At the DFT-r2SCAN level, Co3 N5 W1 in P3m1, #156 shows a density ρ of 8.23 g cm⁻³, an energy above the convex hull of competing phases of 151 meV per atom, an energy of cohesion of 5.13 eV atom⁻¹ and a total density of states (TDOS) at EF of 0.37 per eV per atom.

At the DFT-r2SCAN level, the (10-17) Bi2 Cd1 In1 Sr1 surface in R-3m, #166 shows a surface energy of 0.31 J m⁻².

According to optB86b-vdW, alpha-gold monoselenide in C2/m, #12 has a density ρ of 9.71 g cm⁻³, an energy above the convex hull of competing phases of -21 meV per atom and a total density of states (TDOS) at EF of 0.14 per eV per atom.

At the r²SCAN+rVV10 level, N2 O5 Zr1 in P2, #3 shows an average volume per atom of 16.5 Å3/atom.

At the DFT-r2SCAN level, Zr3O in Cmmm shows a bulk modulus of 134 GPa.

At the DD-r²SCANH with spin-orbit coupling level, Mg2 N3 Nb1 in Imm2, #44 shows a calculated energy band gap of 2.30 eV.

At the r²SCAN+rVV10 level, K8 Te18 Ti9 in Cm, #8 shows an average volume per atom of 30.1 Å3/atom.

According to DFT-r2SCAN, LuMnB2 in Pnma has a bulk modulus of 134 GPa.